Calculated properties

With r2SCAN meta-GGA, we obtain for triclinic NdBO<sub>3</sub> (P-1) (remark: without LO-TO splitting) an ω<sub>max</sub>(Γ) of 1335 cm^-1.